Formula	Symmetry	Theory	Remark	Energy of mixing from ScPd4ZnGa2 and ScPd4ZnIn2 in the Immm structure [meV/atom]
GaInZnPd4Sc	Immm, orthorhombic	optB88-vdW	doubtful: it includes the strain energy of another functional's geometry	4.906